formula & system & method & remark & 0/-1 trap level above the valence band edge of amorphous In$_3$GaZn$_2$O$_8$ [eV] \\
\hline
N_O near the a-HfO$_2$/a-In$_3$GaZn$_2$O$_8$ interface & 6.4 Å into the amorphous In3GaZn2O8 from interface 1, at a site bonded to 1 Ga + 2 In + 1 Zn & TASK & one site in one model; a metastable level in HSE06; the glass itself may hold the carrier; the same calculation in HSE06 missed its lab check & 0.81 \\